{"compound": "orthorhombic Ag1 Gd2 O4", "space_group": "Cmce", "method": "DFT (r2SCAN)", "total magnetic moment per atom [μ_B/atom]": 0.00}